Computed values

formula; functional; specific interfacial energy [J m-2]
LaNi5 on AlGaN2(000-1); r²SCAN; 1.42
3C-SiC(001)/Au interface; r²SCAN; 0.75